DFT results

- monoclinic P21/c-phase ZrO₂ containing Ce on 12.5% of the cation sites, with the dopants filling one cation plane and then the adjacent one, normal to the polar phase's c axis, fully relaxed Zr₂₈Ce₄O₆₄ supercell: DFT-LDA orientationally averaged static dielectric constant, clamped cell 21.1, lowest principal static κ at fixed strain 17.7, ε2^S (static, ε1^S ≤ ε2^S ≤ ε3^S, principal values) 21.9, largest principal static relative permittivity ε^S 23.8
- rutile TiO₂ with 2 Ti replaced by Ga and 1 oxygen vacancy in a supercell of 8 formula units, lowest-energy configuration found, (110) film coherently strained to MoO₂, space group P1: DFT (PBEsol) (remark: not checked against measurements; for one orientation of the dopants) wavenumber of the lowest-lying optic mode at the Brillouin-zone centre (23-atom cell, no LO–TO splitting) 48 1/cm, highest Γ-point optical phonon frequency (23-atom cell, without LO-TO splitting) 864 1/cm
- gas-phase dissociative electron attachment e⁻ + Si(vinyl)Cl2 → SiCl2 + C2H3⁻: PBE0-D3(BJ)//ωB97X-D3(BJ) (remark: not checked against measurements) reaction threshold energy from thermochemistry at 0 K 1.98 eV
- 4H-silicon carbide, C self-interstitial next to a Sc-on-Si substitution, 4H, q = -2, Cs symmetry: r2SCAN meta-GGA bond length r(C–C) in the defect center 1.384 Å, total spin moment m_spin 1 μB
- otherwise H-covered Si(001) with a (2×1) reconstruction, reaction SbH3(g) → SbH2* + H* (dissociative adsorption) at the two atoms of one dimer (bare Si and bare Si), 2.36 nm² supercell: HSE06-D3(BJ)//r2SCAN+rVV10 with a ωB97M-V cluster correction (remark: not checked against measurements) precursor-state adsorption energy before reaction (negative = bound) -0.88 eV, product energy referenced to the separated reactants -2.87 eV
- the reaction CH2CNH* → CH2CN* + H* on Cu(111): harmonic transition-state theory on r2SCAN+rVV10//rev-vdW-DF2 (remark: the same calculation in rev-vdW-DF2 missed its lab check on barriers) log10 k_fwd (s⁻¹) at 200 °C 6.1, log10 k_fwd (s⁻¹) at 300 °C 7.6, log10 k_fwd (s⁻¹) at 400 °C 8.7, base-10 logarithm of the per-site reverse rate constant in s⁻¹ at 300 °C and unit coverages 4.6, log10 of the reaction probability per incident gas molecule at 300 °C -0.6
- a free-standing (111) film of 2 cation layers cut from polar orthorhombic (Pca21) HfO2, polar axis c, with 4 H2O taken up on each face and 1 × (H⁺ taken off on the positive face and H⁺ added on the negative face) per 45 Å² cell: r2SCAN+rVV10 (remark: not checked against measurements) effective co-ordination number of cation layer 1, counting inwards from the face with positive bound polarisation charge 6.8, effective co-ordination number of cation layer 2, counting inwards from the face with positive bound polarisation charge 6.6
- HfAl (Cmcm), vacant Hf site: r2SCAN meta-GGA point-defect relaxation volume from a 192-site supercell calculation -3.9 Å³, distance from the vacancy to the nearest Al atom 2.71 Å
- model native oxide of Cu: Cu₂O(100), bridging OH coverage 5.6 per nm², reaction C5H7O2* + H* → Hacac at a full inhibitor layer of acetylacetone (enol) (bound by Hacac + OH* → C5H7O2* + H2O; 2.8 per nm²), surface cell area 1.43 nm²: optB88-vdW//r2SCAN+rVV10 (remark: r2SCAN+rVV10 missed its lab check on layers' densities and losses; the saddle may be that of another motion) kinetic barrier 1.86 eV
- SiGe (F-43m) with Tl on 6.25% of the Ge sites (1.5×10²¹ cm⁻³), ordered alloy, periodic array of neutral dopants, at the undoped r2SCAN lattice, no spin-orbit coupling: TASK on r2SCAN geometries (remark: not checked against measurements) depth of the Fermi level below the VBM 0.444 eV, EC − EF 1.325 eV
- isolated system of one neutral fluorine atom and one neutral barium atom, zero of energy at infinitely separated atoms, lowest electronic state obtained: scalar-relativistic CCSD(T) (remark: not checked against measurements) interaction energy at a separation of 0.6 Å 557.9 eV, interaction energy at a separation of 0.7 Å 344.6 eV, interaction energy at a separation of 0.8 Å 211.3 eV, interaction energy at a separation of 0.9 Å 125.9 eV, interaction energy at a separation of 1 Å 74.21 eV, interaction energy at a separation of 1.1 Å 43.45 eV
- α-quartz silica (P3₂21), O self-interstitial, overall spin moment 1 μB when the defect charge is -1, 0 μB when it is -2, metastable arrangement when it is -2: r2SCAN meta-GGA (remark: such energies were too low in their lab check) vertical emission energy for radiative electron capture at charge state -1 0.55 eV, Franck-Condon photoionization energy for electron release from charge -2 4.33 eV, vertical emission energy for radiative capture of a hole by the defect in charge state -2 2.28 eV, vertical absorption energy for exciting a valence band electron to the defect at charge -1 6.06 eV
- gas-phase dissociative ionization e⁻ + HfCl3(OSiMe3) → HfCl3⁺ + OSiMe3 + 2 e⁻: ωB97M-V//ωB97X-D3(BJ) (remark: not checked against measurements) reaction threshold energy from thermochemistry at 0 K 13.96 eV
- a single Rh adatom at an A step (with a square microfacet), with Ta in every second site of its edge, of Rh(111): transition-state theory on RPBE with PBEsol's prefactor (remark: the same calculation in r2SCAN+rVV10 missed its lab check on barriers; the added element's arrangement is assumed) intralayer hop rate per path on the terrace, 25 °C 6.7e+08 s⁻¹, intralayer hop rate per path on the terrace, 100 °C 3.4e+09 s⁻¹, intralayer hop rate per path on the terrace, 250 °C 2.2e+10 s⁻¹, intralayer hop rate per path on the terrace, 400 °C 6.1e+10 s⁻¹
- gas-phase reaction Ta(NtBu)(NMe2)3 → Ta(NtBu)H(NMe2)2 + MeN=CH2: r2SCAN-D4//PBE0-D3(BJ) (remark: not checked against measurements; the saddle lies below the separated products) ΔH‡_298K for a single step 178.4 kJ mol⁻¹
- gas-phase reaction Ta(CH3O)5 → Ta(CH3O)4 + CH3O: a collision-limit estimate on CCSD(T)//PBE0-D3(BJ) with Lindemann falloff (remark: not checked against measurements) log10 of an upper bound on the rate constant in s⁻¹ at 300 °C, in 100 Pa of N₂ -20.5
- BN adsorbed on Ir(211): rev-vdW-DF2 (remark: this method missed its lab check) E_form (ref. BH₃(g), NH₃(g), H₂(g)) -2.01 eV
- aqueous [In(C2H3N3)(OH)(H2O)4]²⁺, octahedral, singlet, ligand bound by 1 ring N, protonated at ring N; ligand, in any protonation state: 1,2,3-triazole: B3LYP-D4/C-PCM with no outer waters maximum harmonic vibrational wavenumber 3806 1/cm
- reduced-density amorphous InGaZnO₄ (ρ = 5.24 g cm⁻³), Zn atom (neighbours O at 1.94, 1.96, 1.99 and 2.12 Å; nearest metal Zn at 3.07 Å; 2.71 Å from the defect) at interstitial H (charge +1; as a hydroxyl; nearest metals In at 2.6 Å, Zn at 2.7 Å, Zn at 2.7 Å, Zn at 2.7 Å and Ga at 3.3 Å): HSE06 ΔSCF on r2SCAN geometries (remark: not checked against measurements; a learned potential made the glass; without the cell's charged background, about 0.2 eV higher per unit of positive charge) Zn 2p XPS binding energy shift vs. the mean over Zn atoms in the defect-free film 0.16 eV
- polar orthorhombic (Pca21) Hf0.5Zr0.5O2 with Ga on 6.25% of the cation sites and compensating vacancies on 1.56% of the O sites, (111) film at -1% biaxial strain, one quasi-random Hf15Zr15Ga2O63 cell, single domain, axis 1 the long one and 3 along the polarization as counted from fluorite: r2SCAN+rVV10 (remark: not checked against measurements) d33,f (clamped film, out-of-plane) -6.67 pm/V
- AlN (aluminum nitride), C-on-N substitution, spin-polarized, total moment 0 μB at charge state +3 and 1 μB at charge state +2: DD-r2SCAN (remark: one charge is never the lowest (negative U); a lower electronic state was found; the spin is unsure; such values missed their lab check) full width at half maximum of the emission band at 0 K for electron capture at charge +3 0.65 eV
- Ta5/Mo(110), most favorable lying-down configuration: r2SCAN+rVV10 shortest Ta-Ta distance in the cluster 2.74 Å, d_min(Mo_surf) 2.52 Å, total Bader charge of the cluster 0.75 e, sum of the Hirshfeld spin moments of the cluster atoms 0.0 μB, metal–support adhesion energy of the whole cluster, with the free cluster held in its adsorbed shape (positive if bound) 23.30 eV
- ZnS (F-43m): r2SCAN meta-GGA Bader charge of Zn (on the site beside 4 S) 0.94 e, Bader charge of S (on the site beside 4 Zn) -0.94 e
- NiAl (nickel monoaluminide) (Pm3̄m), self-supporting film (orientation (111), thickness 1.07 nm), ordered array of 7.1 nitrogen adatoms per nm² on the upper face of 13 atomic layers ending in aluminum on both sides: r2SCAN meta-GGA (remark: not checked against measurements) adsorption energy per N atom relative to ½ N₂ (negative = bound, no ZPE) -0.22 eV